Simulation summary

compound, space group, case, method, remark, work function Φ [eV]
Sn2GaLa6 (10-10) surface, No. 189, film thickness 7.1 Å, hybrid DFT (HSE06), -, 2.73
LaZn2In, Pmma, "(001) surface, 7.7 Å film", hybrid DFT (HSE06), -, 3.54
Tl6SePo2, C2/m, "(100) surface, 8.9 Å film", HSE12s, doubtful: this k-mesh is coarse for a metal, 4.14
NiSbAs, Pmn21, "(010) surface, 9.8 Å film", DFT-LDA, -, 4.62
SnW2TaS8, -, "P replacing S (next to 3 W) in a sheet, 1 out of 32", hybrid DFT (HSE06), -, 6.04
SrNbO3, Pnma, "(100) surface, 11.3 Å film", hybrid DFT (HSE06), -, 2.71
Co2Mo, -, "(001) surface slab, ~8 Å thick ({0001} of the parent hexagonal lattice), outermost Co replaced by Ni", hybrid DFT (HSE06), doubtful, 4.69
Zn4Pd2Y (100) surface, No. 136, film thickness 11.0 Å, DFT (r2SCAN), -, 4.11
FePt4, R-3m, "(10-11) surface, 4.7 Å film", DFT (r2SCAN), -, 5.50
BiSnIn, -, "(100) surface slab, ~9 Å thick, outermost In replaced by Hg", vdW-DF, -, 3.68
Sc4Zr5, I4/mmm, "(110) surface, 13.5 Å film", DFT (PBEsol), -, 3.34
ScZrGe4, Amm2, "(010) surface, 5.7 Å film", DFT (r2SCAN), -, 4.30
Sn2ZnHf6 (10-10) surface, No. 189, film thickness 13.2 Å, HISS, -, 4.05
GaCu2Y3Mg3 (10-10) surface, No. 189, film thickness 19.3 Å, HISS, -, 3.18
SnNi (11-20) surface, No. 194, film thickness 13.7 Å, r2SCAN-L, -, 4.49
CoCu2, P-6m2, "(11-20) surface, 4.9 Å film", DFT (PBEsol), -, 4.53
Sc5Si2Te2, -, "(001) film, about 11 Å thick (on the ordered crystal's own axes)", DFT-LDA, -, 3.06
Ni3PtCo2 (010) surface, No. 38, film thickness 6.4 Å, optPBE-vdW, -, 4.85
Ni3Ta2 (100) surface, No. 129, film thickness 6.3 Å, BLYP, -, 3.45
LaPtAuGa2, P4/nmm, "(110) surface, 4.4 Å film", DFT (r2SCAN), -, 3.35
NiAg2Cu4, R3m, "(11-20) surface, 6.6 Å film", HSEsol, doubtful, 4.22
ZnRh5Fe4 (110) surface, No. 123, film thickness 8.4 Å, DFT (PBEsol), -, 4.93
Al2Ru3Ta (110) surface, No. 123, film thickness 8.7 Å, HISS+SOC, -, 4.63
PtB, -, "(100) surface slab, ~8 Å thick", hybrid DFT (HSE06), -, 5.07